Simulation summary

At the hybrid DFT (HSE06) level, the P_{Te} defect (next to 2 Mg and 2 Zn) in MgCdZnTe₃ [Imm2] (1 in 15) shows a calculated largest gap near E_F of 2.141 eV and a calculated highest occupied to lowest unoccupied eigenvalue gap of 0.000 eV.
At the r2SCAN+D3(BJ) level, the In_{Sn} defect in VSnS₂Se₂ [P3̄m1] (1 in 4) shows an electronic density of states near the Fermi level (within about 0.4 eV) of 0.474 states/eV per atom, an electron spin polarization in an energy window around E_F of 53.11 %, a total spin moment m_s of the cell of 3.597 μ_B and a maximum local spin moment of 1.330 μ_B.
At the hybrid DFT (HSE06) level, Ti₂V₂N [P4/mmm] shows an elastic Debye temperature θ_D of 616.6 K.
At the DFT (r2SCAN) level, ordered Cd₀.₅Mg₀.₃₇₅Zn₀.₁₂₅O [P1] shows a CBM effective mass of 0.23 m₀.
According to MACE-MPA-0 (machine-learned potential), the Al_{Ga} defect in Au₂GaSn₂ [Cmc2₁] (1 in 6) has a substitutional energy of -0.1 eV.
At the DFT (PBEsol) level, the (11-20) surface of YScAu2Ge2 [P3m1] (4.4 Å film) shows a specific surface energy of 1.3 J/m2.
According to hybrid DFT (HSE06), Nb substituting for Zr (site 3 of 3) in Hf2Zr6CN7 [P-1] (1 in 12) has an electronic density of states near the Fermi level (within about 0.4 eV) of 0.252 states/eV per atom.
At the PET-OMat-S (machine-learned potential) level, Li₅ZnCu [C2] (remark: doubtful: it relaxed to a cell whose proportions differ from the given one's by over 8%) shows an average volume per atom of 15 Å^3/atom.
At the rVV10 level, an ultrathin sheet of Zr₂TiS₄Se₂ [Cm] (2 layers) shows an energy of cleavage of 0.4 J/m2.
According to DFT (PBEsol), the (110) surface plane of Fe₅Co₃Pd₂ [P4/mmm] (7.7 Å film) has a specific surface energy of 2.4 J/m2.
According to DFT (r2SCAN), the (111) surface of Mg2C [Fm-3m] (9.4 Å film) has an E_vac − E_CBM of 2.1 eV.
According to hybrid DFT (HSE06), the neutral Siᵢ defect in ordered Ge₁.₅Si₁.₅N₄ [P6̄] (28-atom cell, from the pure elements) (remark: doubtful: it includes the strain energy of another functional's geometry) has a formation enthalpy of 3.3 eV.
According to hybrid DFT (HSE06), a neutral Hf-on-W antisite (site 1 of 2) in HfW2TiO8 [Imm2] (36-atom cell, from the pure elements) (remark: doubtful: it includes the strain energy of another functional's geometry) has a formation enthalpy of -5.9 eV.
According to DFT (r2SCAN), a (101̄0) surface slab of Sr₂LaAg₆ (about 14 Å thick ({11-20} on the underlying hexagonal axes), with Cd for the outermost Ag) has an electron work function of 3.6 eV.
According to DFT (r2SCAN), the (010) surface plane of MgIn₂ [Cm] (6.7 Å film) has an electronic density of states near the Fermi level (within about 0.2 eV) of 0.353 states/eV per atom.
According to DFT (PBEsol), the (001) surface plane of Y₅InSe₄ [I4/m] (8.7 Å film) has an electron work function of 3.2 eV.